Calculations on the TiN/Zn0.67Mg0.33O/TiN stack in short circuit ((0001)-oriented wurtzite film, Ti-terminated (111) electrodes) (8-cation-layer film, minority cations ordered in zigzag chains, rocksalt TiN electrodes strained to the film lattice, monodomain) with r2SCAN+rVV10 (remark: not checked against measurements) yield a bulk value of the average out-of-plane cation–anion polar shift of 0.61 angstrom. Calculations on a shorted capacitor of tetragonal (P4mm) KNbO3 (001) between TiC(001) electrodes (17 cation planes thick, ending in KO, rock-salt TiC strained to fit the film, abrupt single-domain model) with r2SCAN+rVV10 (remark: not checked against measurements) yield a bulk value of the average out-of-plane cation–anion polar shift of 0.14 angstrom. Calculations on a polar o-phase (Pca21) Hf0.5Zr0.5O2 (001) layer between two grounded Si-terminated CoSi2 (001) contacts (film: 10 cation layers of ordered alloy, electrodes: fluorite-type CoSi2 strained to film, model: abrupt and single-domain, polarization reference: cubic fluorite) with r2SCAN+rVV10 (remark: not checked against measurements) yield a bulk value of the average out-of-plane cation–anion polar shift of 0.29 angstrom. Calculations on a shorted capacitor of wurtzite AlN (0001) between Pt(111) electrodes (16 cation planes thick, fcc Pt strained to fit the film, abrupt single-domain model) with r2SCAN+rVV10 (remark: not checked against measurements) yield a bulk value of the average out-of-plane cation–anion polar shift of 0.59 angstrom. With r2SCAN+rVV10, we obtain for the VN/Al0.67Sc0.33N/VN stack in short circuit ((0001)-oriented wurtzite film, V-terminated (111) electrodes) (ferroelectric: 8 cation layers, single domain, ordering: zigzag minority-cation chains, electrodes: rock-salt VN strained to the ferroelectric, interfaces: abrupt) (remark: not checked against measurements) a bulk value of the average out-of-plane cation–anion polar shift of 0.50 angstrom. With r2SCAN+rVV10, we obtain for a tetragonal P4mm PbTiO3(001) ferroelectric capacitor with Pt(001) electrodes under short-circuit boundary conditions (9 cation planes thick, ending in TiO2, fcc Pt strained to fit the film, abrupt single-domain model) (remark: not checked against measurements) a bulk value of the average out-of-plane cation–anion polar shift of 0.41 angstrom.